DFT results

RPBE predicts that diffusion of Mg along the coincidence interface between Cu(111) and N-terminated TiN(111) (matched at 4:3 surface cells, rotated by 30°, TiN strained by -2.4% and -2.4%) (remark: the same calculation in r2SCAN missed its lab check; an idealized interface) has a Q along [-101] (formation + migration) of 0.82 eV, a Q along [1-21] (formation + migration) of 0.82 eV, an activation energy difference relative to bulk diffusion, along the easiest direction of -0.72 eV and a Qgb,min − Q_bulk + E_seg of -1.98 eV.

r2SCAN meta-GGA predicts that P diffusion along the coherent interface of Rh(111) with Ru(0001) (matched at 1:1 surface cells, rotated by 0°, Ru strained by -0.6% and -0.6%) (remark: this method missed its lab check; an idealized interface) has a Q along [-101] (formation + migration) of 1.93 eV, a Q along [1-21] (formation + migration) of 1.93 eV, an activation energy difference relative to bulk diffusion, along the easiest direction of -0.14 eV and a Qgb,min − Q_bulk + E_seg of -0.17 eV.

RPBE predicts that niobium diffusion along the Σ5 (310)[001] symmetric tilt grain boundary in fcc rhodium (remark: the same calculation in r2SCAN missed its lab check; may depend on the cell's width) has a Q along [001] (formation + migration) of 1.49 eV, an activation energy difference relative to bulk diffusion, along the easiest direction of -1.94 eV and a Qgb,min − Q_bulk + E_seg of -2.14 eV.

RPBE predicts that Se diffusion along the Σ5 (210)[001] symmetric tilt grain boundary in fcc Ag (remark: the same calculation in r2SCAN missed its lab check) has a Q along [001] (formation + migration) of 0.62 eV and a Q along [1-20] (formation + migration) of 0.61 eV.

r2SCAN meta-GGA predicts that diffusion of B along the coincidence interface between Ir(111) and N-terminated TiN(111) (matched at 16:13 surface cells, rotated by 13.9°, TiN strained by 0.8% and 0.8%) (remark: this method missed its lab check; an idealized interface) has a Q along [-101] (formation + migration) of 1.60 eV, a Q along [1-21] (formation + migration) of 1.60 eV, an activation energy difference relative to bulk diffusion, along the easiest direction of -0.80 eV and a Qgb,min − Q_bulk + E_seg of -2.48 eV.

r2SCAN meta-GGA gives O diffusion along the coincidence interface of Ru(0001) with N-terminated WC-type TaN(0001) (matched at 16:13 surface cells, rotated by 13.9°, TaN strained by 2.2% and 2.2%) (remark: this method missed its lab check; an idealized interface) a Q along [2-1-10] (formation + migration) of 2.62 eV, a Q along [01-10] (formation + migration) of 2.62 eV, an activation energy difference relative to bulk diffusion, along the easiest direction of 1.48 eV and a Qgb,min − Q_bulk + E_seg of -0.62 eV.

RPBE predicts that H diffusion along the coincidence interface of W(001) with TiN(001) (matched at 8:9 surface cells, rotated by 45°, TiN strained by -0.2% and -0.2%) (remark: the same calculation in r2SCAN missed its lab check; an idealized interface) has a Q along [010] (formation + migration) of 0.50 eV, a Q along [-100] (formation + migration) of 0.50 eV, an activation energy difference relative to bulk diffusion, along the easiest direction of 0.30 eV and a Qgb,min − Q_bulk + E_seg of -0.85 eV.

DFT (PBEsol) predicts that Zr diffusion along the coincidence interface of Cu(111) with C-terminated 3C-SiC(-1-1-1) (matched at 13:9 surface cells, rotated by 13.9°, SiC strained by -1.4% and -1.4%) (remark: the same calculation in r2SCAN missed its lab check; an idealized interface) has a Q along [-101] (formation + migration) of 1.80 eV, a Q along [1-21] (formation + migration) of 1.80 eV, an activation energy difference relative to bulk diffusion, along the easiest direction of 0.13 eV and a Qgb,min − Q_bulk + E_seg of -1.91 eV.